DFT results

Within DD-PBE0 on HSE06 geometries, Sn on Hf's site next to Zr on Hf's site in monoclinic HfO2 (space group P21/c) (charge -1, spin 1/2, about C1 symmetry, nucleus: Zr with 7 O at 2.02 to 2.27 Å, part of the defect, 3.87 Å from the atom with the most spin) (remark: this charge is never the stable one; the isotropic part lacks core polarization) is found to have a ⁹¹Zr anisotropic hyperfine coupling constant b (A∥ = a + 2b) of -0.95 MHz. Within PBEsol on HSE06 geometries, F on O's site next to interstitial F in monoclinic ZrO2 (space group P21/c) (charge -1, spin 1/2, on the O site with 3 Zr at a mean 2.09 Å, about C1 symmetry, nucleus: Zr with 6 O at 2.13 to 2.30 Å and 2 F at 2.31 to 2.52 Å, with the most spin) (remark: hardly checked against measurements for such a metal; the orbital term is left out, and may be large; the isotropic part lacks core polarization) is found to have a ⁹¹Zr anisotropic hyperfine coupling constant b (A∥ = a + 2b) of -11.6 MHz. Si_{Hf}–W_{Hf} in ordered Hf0.5Zr0.5O2 (space group #7) (polar orthorhombic phase, Hf and Zr in alternate (001) planes, charge -1, spin 3/2, about C1 symmetry, nucleus: Zr with 7 O at 2.05 to 2.28 Å, 3.42 Å from the atom with the most spin) was studied in HSE (remark: hardly checked against measurements for such a metal; the isotropic part lacks core polarization), where its ⁹¹Zr anisotropic hyperfine coupling constant b (A∥ = a + 2b) equals -0.29 MHz.